Calculated properties

At the r2SCAN level, an In atom (with a share of the trapped electrons; neighbours O at 2.08, 2.10, 2.15 and 2.20 Å; nearest metal In at 2.77 Å; 2.77 Å from the defect) at interstitial H (charge -1; as a hydroxyl; nearest metals Ga at 2.5 Å, In at 2.5 Å, In at 2.7 Å, In at 2.7 Å and In at 2.8 Å) in amorphous In-Ga-O with In:Ga = 1:1 (remark: a learned potential made the glass; it may ionize in a larger cell; metals trap two of the electrons, and in HSE06 such forms are almost never as stable as charge +1; includes a lasting rearrangement of the glass) shows a s-electron gain inside the atomic sphere vs. the same atom with no defect of 0.09. At the HSE06 on r²SCAN+rVV10 geometries level, polar orthorhombic (Pca21) ZrO2 with Y on 3.12% of the cation sites and Cl on 1.56% of the anion sites (stress-free, one quasi-random Zr31YO63Cl cell, uniform polarization reversal through the tetragonal structure) shows a calculated band-gap energy (at the transition state) of 5.57 eV. According to PBEsol, In at the coincidence interface of Ru(0001) with β-Si₃N₄(0001) (solute coverage 1 atom per 1.58 nm², 25:3 coincidence cell, 30° rotation, Si₃N₄ strained 2.6% and 2.6%) (remark: not checked against measurements; an idealized interface, with no sites tried inside the Si3N4) has an impurity segregation energy from substitutional solution in bulk ruthenium, energetically most favourable site (negative if bound) of -1.69 eV. At the collision-limit rate theory on CCSD(T)//ωB97X-D3(BJ) level, the gas-phase ligand exchange CuI + HN(CH₃)₂ → Cu(N(CH₃)₂) + HI (remark: the same calculation in ωB97M-V missed its lab check on rates; no saddle was found, and the real rate may be far lower; the pair may be trapped as a complex) shows a base-10 logarithm of an upper limit to the limiting high-pressure rate constant k_∞ in cm³ molecule⁻¹ s⁻¹ at 100 °C of -35.1, a base-10 logarithm of an upper limit to the limiting high-pressure rate constant k_∞ in cm³ molecule⁻¹ s⁻¹ at 200 °C of -29.6, a base-10 logarithm of an upper limit to the limiting high-pressure rate constant k_∞ in cm³ molecule⁻¹ s⁻¹ at 300 °C of -26.1 and a base-10 logarithm of an upper limit to the limiting high-pressure rate constant k_∞ in cm³ molecule⁻¹ s⁻¹ at 400 °C of -23.6. According to r2SCAN, single-layer TiOCl₂ with the NbOI₂-type structure (in a form with the cell's two metals shifted opposite ways, on its own relaxed lattice) (remark: not checked against measurements) has an E_tot − E_tot(polar) of -2.02 meV per 8-atom cell. At the TASK on r²SCAN geometries level, Sc-substituted GaN (P63mc, Ga-site dopant fraction 1.39%, dopant density 6.1×10²⁰ cm⁻³) (non-SOC calculation, ordered array of neutral impurities, host at its undoped r2SCAN lattice constants) (remark: not checked against measurements) shows a conduction band velocity renormalization v/v_undoped at the nominal Fermi level for one electron per dopant (corrected for Brillouin-zone folding) of 0.99, a spectral weight of the unfolded conduction band at the level corresponding to one electron per dopant of 99 %, a Sc character of the CB (at E_F for 1 e⁻ per dopant) of 0.5 % and a site-projected conduction-band weight (replaced atom, before doping, at the level reached with one electron per dopant) of 0.5 %. According to LDA, a bilayer of GaSe-type GaInS2 (S-Ga-In-S from the bottom) on HfSe2 in AbC CaaC stacking (sites lettered from the bottom, anions in capitals, strained to a common lattice) (remark: not checked against measurements) has an energy relative to AbC AbbA stacking of 78.88 meV per unit cell, a vertical separation between the closest atomic planes of neighboring layers of 3.602 Å and an electrostatic potential difference (vacuum above minus vacuum below) of -228.2 mV. According to HSE06 on r²SCAN geometries, an extra In atom in amorphous LaAlO3 (charge +2, Fermi level at mid-gap, mean over cells' lowest sites) (remark: not checked against measurements; a learned potential made the glass) has a solution energy relative to a free indium atom of -0.80 eV. At the r²SCAN on HSE06 geometries level, the lanthanum–yttrium complex (LaZr–YZr) in zircon-type ZrSiO₄ (net charge 0, spin quantum number 1, approx. C1 local symmetry) (remark: the defect's images may have set the spin's place) shows a summed spin population Σρ(La) of 0.02 electrons, a summed spin population Σρ(O) of 2.05 electrons, a summed spin population Σρ(Si) of -0.03 electrons, a summed spin population Σρ(Y) of 0.00 electrons and a summed spin population Σρ(Zr) of -0.03 electrons. According to r²SCAN with HSE06 band edges, bismuth replacing arsenic (BiAs) in ordered Ga₀.₈₇₅Al₀.₁₂₅As (F4̄3m, No. 216) (ordered alloy, 16e site, CN = 4 (Ga), mean bond 2.46 Å) has an only stable charge state of 0.00 e. According to r2SCAN, tungsten at a Σ = 17 (410)[001] symmetrical tilt boundary in an fcc copper bicrystal (1 solute atom per 0.79 nm²) (remark: not checked against measurements) has a surface segregation energy from a substitutional site in bulk Cu, solute left at its as-cleaved site (negative if bound) of 0.82 eV. According to r²SCAN+rVV10 on r²SCAN geometries, amorphous Ta₂O₅ with one added Ga atom (averaged over cells with only the lowest-energy site of each counted) (remark: not checked against measurements; a learned potential made the glass; a charge between them is left out, as it didn't stay on the guest) has an E(3+/+) - E_VBM of 2.81 eV.